Computed values

HSE06 ΔSCF on r²SCAN+rVV10 geometries run on (-111)-oriented monoclinic ZrO2 after surface hydroxylation (4.5 × 10¹⁴ OH/cm² in bridging sites), surface Zr atom (bonded to 6 O, and to O of the adsorbate; 1.6 Å below the adsorbate-free surface's top heavy atom; one of 2 alike) beside intact adsorbed hexafluoroacetylacetone (enol), surface coverage 0.75 nm⁻² (remark: its lab check passed, but had no case like this; at best metastable, as a reacted form is lower; a bond of the surface opens; less sure for a transition metal in a compound) finished: Zr 3d5/2 binding energy shift relative to the substrate peak = -0.20 eV